Crystal & Symmetry & System & Theory & Mean electron mass [electron masses] \\
\hline
rhombohedral nickel(II) stannate (NiSnO$_{3}$) & R-3, #148 & - & DFT-PBE & 0.24 \\
platinum(IV) selenide (PtSe$_{2}$) & - & 2D sheet & LAK & 0.32 \\
orthorhombic ZrSi$_{2}$O$_{6}$ & C222, #21 & (001) biaxial strain, ε$_{∥}$ = +4.5%, ε$_{⊥}$ = 0 & DFT-PBE & 0.86 \\
orthorhombic ordered Mg$_{0.25}$Cd$_{0.75}$S$_{0.5}$Se$_{0.5}$ & Amm2, #38 & +1.2% (010) biaxial strain & DFT-PBEsol & 0.11 \\
SnGeSeTe & Pm & +5.4% shear strain between [100] and [010] & GLLB-SC & 0.26 \\
monoclinic KAgH$_{2}$O$_{2}$ & Pm, #6 & - & DFT-PBEsol & 0.47 \\
hexagonal ordered GaTe$_{0.75}$Se$_{0.25}$ & P-6m2, #187 & - & r²SCAN+D3(BJ) & 0.16 \\
monoclinic Sc$_{2}$AlN$_{3}$ (scandium aluminum nitride) & C2/m, #12 & - & DFT-PBE & 0.24 \\
monoclinic ordered Cd$_{0.25}$Hg$_{0.25}$Zn$_{0.5}$S & Cm, #8 & (010) biaxial strain, ε$_{∥}$ = -3.6%, ε$_{⊥}$ = 0 & DFT-r2SCAN & 0.17 \\
monoclinic ordered Mg$_{0.4}$Zn$_{0.6}$O & Cm, #8 & - & SCAN & 0.27 \\
orthorhombic ordered AlP$_{0.25}$As$_{0.75}$ & Pmm2, #25 & using the Ga$_{4}$PAs$_{3}$ cell parameters & DFT-PBEsol & 0.30 \\
monoclinic aluminum orthotantalate (AlTaO$_{4}$) & C2/c, #15 & +1.5% (001) biaxial strain & DFT-PBEsol & 2.75 \\
trigonal Sn$_{3}$S$_{2}$Se$_{4}$ & P3m1, #156 & [1-100] axis strained by +1.5%, remaining dimensions unchanged & PBE+D3(BJ) & 0.30 \\
triclinic Se$_{5}$S & P1, #1 & [001] axis strained by +2%, remaining dimensions unchanged & DFT (LDA) & 0.09 \\
monoclinic Ca$_{2}$TiPtO$_{6}$ (calcium titanium platinum oxide) & C2/m, #12 & +0.5% (010) biaxial strain & DFT-PBEsol & 0.82 \\
Cd3ZnTe2Se2 & Cmm2 & +1% biaxial strain in the (010) plane, other dimensions held & DFT-PBEsol & 0.04 \\